DFT results

cubic aluminum (Al) in Fm-3m, #225, Ru randomly substituted for Al, concentration of 5.8 per 100 host sites | r2SCAN on PBEsol geometries | approximate percentage of the projected density of states at EF on Al atoms 62 % | approximate percentage of the projected density of states at EF on Ru atoms 38 %
hexagonal tungsten carbide (WC) in P-6m2, #187, Ta randomly substituted for W, 6% of W sites, equivalent to 2.9 per 100 total lattice sites | r2SCAN on PBEsol geometries | approximate percentage of the projected density of states at EF on W atoms 80 % | approximate percentage of the projected density of states at EF on C atoms 14 % | approximate percentage of the projected density of states at EF on Ta atoms 7 %